| crystal | space group | system | theory | result |
|---|---|---|---|---|
| Y4AlS3 | Cmmm | neutral Al vacancy, 32-atom cell | HISS | density of states within about 0.4 eV of the Fermi level 0.324 states/eV per atom |
| Zr<sub>5</sub>Al<sub>2</sub>Sn | No. 69 | neutral vacant zirconium site (Va<sub>Zr</sub>) (14-fold site), 32-atom cell | PBEsol | density of states within about 0.4 eV of the Fermi level 1.080 states/eV per atom |
| Zr<sub>2</sub>PtNiGe<sub>4</sub> | No. 6 | antimony on the germanium site (Sb<sub>Ge</sub>) (next to 2 Ni and 1 Pt), 1 in 16 | optB86b-vdW | density of states within about 0.4 eV of the Fermi level 0.518 states/eV per atom |
| NbSe2 | P63/mmc | - | HSE06+D3(BJ) | density of states within about 0.4 eV of the Fermi level 0.479 states/eV per atom |
| Mn<sub>2</sub>Fe<sub>2</sub>Co<sub>3</sub>Ni<sub>9</sub> | No. 25 | gold on the nickel site (Au<sub>Ni</sub>) (site 7 of 9), 5.56% Au | PBEsol | density of states within about 0.4 eV of the Fermi level 1.016 states/eV per atom; spin polarisation near the Fermi level -11.99 %; net spin moment of the cell 40.62 μB; largest spin moment on one atom 2.924 μB |
| hexagonal pentaniobium trisilicide | - | lead on the silicon site (Pb<sub>Si</sub>), 1 in 12 | PBEsol | density of states within about 0.4 eV of the Fermi level 0.615 states/eV per atom |
| PdAl3 | Pnma | Sn substituting for Al (9-fold site), 1 in 24 | PBEsol | density of states within about 0.4 eV of the Fermi level 0.272 states/eV per atom |
| Sr2Pd3AuGa4 | P-4m2 | Al substituting for Ga (site 1 of 3), 1 in 16 | HSE06 | density of states within about 0.4 eV of the Fermi level 0.427 states/eV per atom |